Calculated properties

compound & space group & system & theory & result \\
\hline
AlGa2In3N6 & P3m1, trigonal & - & HSE06@PBE & calculated band gap 1.06 eV \\
ZrMo2O8 & C2/c & +3% biaxial strain in the (010) plane & PBE+U & calculated smallest direct gap 3.083 eV \\
ordered Mg0.5Zn0.5O & Pmn21, orthorhombic & uniaxially strained by +2% along [010] & DFT-PBE & energy relative to the unstrained cell 1.067 meV/atom; uniaxial stress, positive in tension 1.480 GPa \\
ordered Hf0.5Zr0.5C & R-3m, rhombohedral & (0001) in-plane biaxial strain of -2% & PET-MAD-S 1.6 (machine-learned potential) & lowest optical phonon at the zone centre (negative if imaginary) 142.0 cm⁻¹ \\